According to GGA-PBEsol, the neutral In self-interstitial (In_i) in InGa6AlN8 (Pm, No. 6) (periodic cell with 32 atoms) has a largest host-atom relaxation distance of 1.383 Å.